DFT results

crystal  space group  case  theory  result  experimental value
SnGeSi2O8  Imm2  -  AM05  calculated min. direct gap 2.542 eV  -
hexagonal diamond Si  -  +2.4% axial strain along [0001] at fixed cross-section  r2SCAN meta-GGA  hole effective mass (harmonic mean over directions) 0.261 mₑ; energy difference ΔE with respect to the unstrained lattice 7.927 meV atom⁻¹; applied uniaxial stress (σ > 0 for tension) 5.161 GPa  unstrained Si (diamond, Fd-3m): hole mass 0.5 m_e (298 K)